First-principles data

titanium hydride Ti4H5 in P-42m, +3% equibiaxial strain in (001) | PBE | lattice parameter a 4.368 angstrom | c-axis length 4.388 angstrom | crystallographic density Dx 3.898 g cm⁻³ | nearest-neighbor distance averaged over all atoms 1.896 angstrom | smallest first-neighbour distance of titanium 1.887 angstrom | maximum first-shell Ti–neighbour separation r_max 1.940 angstrom